At the PBEsol on r2SCAN+rVV10 geometries level, a free-standing (010) film of 6 cation layers cut from non-polar orthorhombic (Pbcn) Hf0.5Zr0.5O2 (indexed on a 4.9 × 5.7 × 5.2 Å cell, Hf and Zr in alternate planes, bare) (remark: not checked against measurements) shows a surface formation energy (mean of both faces) of 1.3 J/m2, a ΔE vs. bulk monoclinic (P21/c) of 501.1 meV per cation, a parent-crystal ΔE vs. bulk monoclinic (P21/c) of 146.2 meV per cation and a magnitude of the vacuum-level offset between the two faces of 0.30 eV.
At the PBEsol on r2SCAN+rVV10 geometries level, an unsupported 6-cation-layer (010) slab cleaved from ferroelectric o-ZrO₂ (Pca21) (polar axis [001], NH occupying surface O sites at a coverage of 1 per 27 Å² on each face) (remark: not checked against measurements) shows a surface formation energy (mean of both faces, relative to the crystal and free NH3 and H2O at 0 K) of 2.5 J/m2, a relative energy (references: monoclinic P21/c bulk, free NH₃ and free H₂O, 0 K) of 748.3 meV per cation, a parent-crystal ΔE vs. bulk monoclinic (P21/c) of 52.3 meV per cation and a formation energy per NH replacing one O of the pristine slab, using NH₃ and producing H₂O (negative if favorable) of 1.316 eV.
At the r2SCAN+rVV10//rev-vdW-DF2 level, the (101) surface of IrSi (Pnma) (outer planes as cut: Si/Si/Ir2/Ir at depths of 0.0/0.5/0.7/2.4 Å, axes: 5.6 × 3.3 × 6.3 Å) (remark: not checked against measurements) shows a surface formation energy of 2.5 J/m2.
At the one-shot HSE06 on r2SCAN+rVV10 orbitals and geometries level, a free-standing (100) slab of antipolar orthorhombic (Pbca) HfO₂ with 6 cation layers (indices referred to a 10.0 × 5.2 × 5.0 Å cell, in-plane lattice parameters optimized, as-cut areas used, clean surfaces) (remark: not checked against measurements) shows a surface formation energy (mean of both faces) of 1.9 J/m2, a ΔE vs. bulk monoclinic (P21/c) of 587.1 meV per cation and a parent-crystal ΔE vs. bulk monoclinic (P21/c) of 56.9 meV per cation.
According to optB88-vdW//rev-vdW-DF2, the (001) surface of Rh₂Si (rhodium silicide) (Pnma) (outer planes as cut: Si/Rh/Rh/Si at depths of 0.0/0.3/1.3/1.6 Å, axes: 5.5 × 3.9 × 7.4 Å) (remark: not checked against measurements) has a surface formation energy (at mid-range chemical potentials) of 2.2 J/m2.
According to r2SCAN+rVV10, an isolated TiO₂(110) slab of 12 cation layers cleaved from bulk anatase (I41/amd) (H₂O coverage of 1 per 25 Å² on each side) (remark: this method missed its lab check) has a surface formation energy (mean of both faces, relative to the crystal and free H2O at 0 K) of 0.5 J/m2 and a reaction energy per H₂O taken up by the bare film (negative if exothermic) of -1.637 eV.
According to RPBE//rev-vdW-DF2, the (011) surface of RhSi (rhodium silicide) (Pnma) (outer planes as cut: Rh2/Rh2/Si2/Si2 at depths of 0.0/0.3/1.0/2.1 Å, axes: 5.6 × 3.1 × 6.4 Å) (remark: not checked against measurements) has a surface formation energy (at mid-range chemical potentials) of 2.3 J/m2.
According to optB88-vdW//rev-vdW-DF2, the (011) surface of TiSi (titanium silicide) (Pnma) (outer planes as cut: Si2/Si2/Ti2/Ti2 at depths of 0.0/0.6/1.4/2.1 Å, axes: 6.5 × 3.6 × 5.0 Å) (remark: not checked against measurements) has a surface formation energy (at mid-range chemical potentials) of 2.1 J/m2.